DFT results

compound	method	remark	work per unit area to separate the interface into two free surfaces [J/m²]
Ag(111)/Ta₃N₅(001)	r²SCAN+rVV10	this method failed a lab check: work of separation	1.32